DFT results

HSE06 predicts that silicon-site manganese in Si2N2O (Cmc21) (charge -2, spin 5/2, about C1 symmetry, nucleus: Mn with 1 O at 1.92 Å and 3 N at 1.99 to 2.02 Å, part of the defect and with the most spin) (remark: transition-metal guests' couplings missed their lab check; the orbital term is left out, and may be large) has a smallest-magnitude principal value of the ⁵⁵Mn hyperfine tensor of -117 MHz, an intermediate-magnitude principal value of the ⁵⁵Mn hyperfine tensor of -120 MHz, a ⁵⁵Mn principal hyperfine coupling constant (largest in magnitude) of -120 MHz and a core-polarization contribution to the ⁵⁵Mn isotropic hyperfine constant of -225 MHz.
HSE06 gives a zinc–manganese defect pair (Zn_Ga–Mn_Ga) in wurtzite GaN (charge 0, spin 3/2, about Cs symmetry, nucleus: Mn with 4 N at 1.81 to 1.94 Å, part of the defect and with the most spin) (remark: transition-metal guests' couplings missed their lab check; the orbital term is left out, and may be large) a smallest-magnitude principal value of the ⁵⁵Mn hyperfine tensor of -33.4 MHz, an intermediate-magnitude principal value of the ⁵⁵Mn hyperfine tensor of -67.8 MHz, a ⁵⁵Mn principal hyperfine coupling constant (largest in magnitude) of -173 MHz and a core-polarization contribution to the ⁵⁵Mn isotropic hyperfine constant of -255 MHz.